DFT results

AlN in P63mc, ordered alloy with Zn substituting for 1 of 8 Al atoms, wurtzite, charge-neutral Al7ZnN8 supercell, space group P3m1, (10-10)[-12-10] shear, other stress components relaxed
functional: r²SCAN
cell magnetic moment M_tot (16 atoms, 17.5% shear strain): 0.87 μB
cell magnetic moment M_tot (16 atoms, 21% shear strain): 0.66 μB
cell magnetic moment M_tot (16 atoms, 23.3% shear strain): 0.51 μB
cell magnetic moment M_tot (16 atoms, 24.5% shear strain): 0.44 μB
cell magnetic moment M_tot (16 atoms, 26.2% shear strain): 0.40 μB
cell magnetic moment M_tot (16 atoms, 28% shear strain): 0.38 μB

H-terminated Ge(110) (apart from the reaction site), loss peak (mostly the symmetric Si-H stretch of SiH3 bonded to Ge) in the infrared difference spectrum (after less before, reacting groups only, field normal to the surface, 20 cm-1 line width) of the step SiH3* → SiH* + H2(g) (at two bonded surface atoms (Ge-SiH3 and Ge-H)), 1.4 nm² surface cell
functional: r2SCAN+rVV10
remark: not checked against measurements; this method's intensities are noisy on Si and Ge, and weak ones by twofold or more; the product may have lower forms
decrease in IR intensity per cell (single-line equivalent, matched by peak height): 32 km/mol

am-Al2O3 with a surface F concentration of 7.2 at./nm², surface Al atom (bonded to 4 O and F, and to F of the adsorbate; 1.7 Å below the adsorbate-free surface's top heavy atom) beside intact adsorbed XeF2, surface coverage 0.90 nm⁻²
functional: r2SCAN ΔSCF on r2SCAN+rVV10 geometries
remark: its lab check passed, but had no case like this; one small patch, and a learned potential made the glass; the surface is metastable, as it has a lower form; at best metastable, as a reacted form is lower
Al 2p3/2 binding energy shift relative to the substrate peak: 0.75 eV
initial-state contribution to the Al 2p3/2 core-level shift relative to the substrate peak: 0.57 eV
final-state term of ΔEB(Al 2p3/2) relative to the substrate peak: 0.18 eV

the gas-phase reaction CdF2 → CdF + F
functional: PBE0-D3(BJ)
Cd-F bond length to the leaving ligand in the reactant: 1.919 Å
total Wiberg-Mayer bond order to the leaving ligand: 0.41
relaxed force constant of the bond that breaks: 346 N/m
q_Bader(leaving ligand) in the reactant: -0.68 e
electronic dissociation energy with fragments kept at their geometries in the reactant: 425 kJ mol⁻¹

Ir in Fm-3m, interstitial H diffusion, at the highest-energy saddle point for 3D diffusion, H coordinated by 3 Ir
functional: r²SCAN
q_Bader(H): -0.12 e
V_Bader(H): 2.2 Å3

CN overlayer on Ru(10-11), supercell area of 0.93 nm²
functional: optB88-vdW//rev-vdW-DF2
integral formation energy per adsorbate at 1.1 nm⁻² coverage, vs. CH4(g), NH3(g) and H2(g): 1.13 eV
integral formation energy per adsorbate at 2.2 nm⁻² coverage, vs. CH4(g), NH3(g) and H2(g): 1.14 eV
integral formation energy per adsorbate at 3.2 nm⁻² coverage, vs. CH4(g), NH3(g) and H2(g): 1.19 eV
integral formation energy per adsorbate at 4.3 nm⁻² coverage, vs. CH4(g), NH3(g) and H2(g): 1.29 eV
integral formation energy per adsorbate at 5.4 nm⁻² coverage, vs. CH4(g), NH3(g) and H2(g): 1.46 eV
integral formation energy per adsorbate at 7.6 nm⁻² coverage, vs. CH4(g), NH3(g) and H2(g): 1.72 eV

gas-phase ion-pair process e⁻ + SnCl3(OH) → SnCl3⁺ + OH⁻ + e⁻
functional: CCSD(T)//ωB97X-D3(BJ)
remark: not checked against measurements
thermochemical threshold at 0 K: 10.59 eV

a free-standing (001) film of 6 cation layers cut from polar orthorhombic (Pca21) Hf0.5Zr0.5O2, polar axis c, Hf and Zr in alternate planes, 1×2 cell, with 2 × (OH⁻ added on the positive face and H⁺ added on the negative face), doped with 1 Sr for Hf and 1 O vacancy per 53 Å² cell, dopants in the outermost cation layer at the polarization's positive face
functional: PBEsol on r2SCAN+rVV10 geometries
remark: not checked against measurements; includes a lasting rearrangement of the host; sensitive to the arrangement of H
change in vacuum-level offset upon doping (positive-polarization face minus negative-polarization face): 0.51 eV

α-quartz SiO2, O-site As (As_O)
functional: r2SCAN with HSE06 band edges
remark: an unsure finite-size correction; the host's gap may be too narrow; this method missed its lab check
(+2/+3) thermodynamic transition level above the valence band edge: 1.10 eV
(+2/+3) thermodynamic transition level below the conduction band edge: 6.69 eV
(+1/+2) thermodynamic transition level above the valence band edge: 2.20 eV
(+1/+2) thermodynamic transition level below the conduction band edge: 5.59 eV

the reaction Hf(NH)Br2* → HfBr2* + NH* on Hf/N-terminated HfN(100)
functional: optB88-vdW//rev-vdW-DF2
remark: this method puts whole depositions too far uphill; the program warned about an electronic state
ΔE of reaction with adsorbates at infinite separation: 1.41 eV

a 6-atom Al cluster on Si(111), with one CH3 on each top Si atom, lowest form found, unreacted with the surface
functional: HSE06+D3(BJ)//r2SCAN+rVV10
remark: the same calculation in r2SCAN+rVV10 missed its lab check
−E_form per atom of the adsorbed cluster, relative to isolated adatoms (positive = stable): 1.73 eV
mean adsorption energy per atom relative to free atoms (positive = exothermic): 2.08 eV
fragmentation energy into adsorbed clusters of 4 and 2 atoms: 3.66 eV

solid Cu(C13H17N2)2 (C13H17N2 has SMILES CCN=C(C)C=C([N-]C)c1ccccc1), crystal of discrete molecules packed in P-1, 2 f.u. in the primitive cell
functional: rev-vdW-DF2
remark: this method missed its lab check on differences between like compounds; this functional's sublimation energies depend on the pseudopotentials
magnitude of the static lattice energy (vibrations neglected): 164.8 kJ mol⁻¹
sublimation enthalpy at 298 K from the static energy with a −2RT correction: 159.8 kJ mol⁻¹
negative of the intermolecular contribution to the lattice energy (−U_inter): 170.1 kJ mol⁻¹
energy change upon gas-phase geometry optimization of a molecule extracted from the crystal: -5.3 kJ mol⁻¹